First-principles data

* the reaction CH3CH(CH3)OH* → CH3CH(CH3)O* + H* on Ru(0001) precovered with 5.9 Cl per nm², 1.02 nm² cell: harmonic transition-state theory on RPBE//rev-vdW-DF2 (remark: may be too fast, as any rise to the separated fragments isn't counted) log10(k_f/s⁻¹) at 200 °C 3.0, log10(k_f/s⁻¹) at 300 °C 4.7, log10(k_f/s⁻¹) at 400 °C 5.9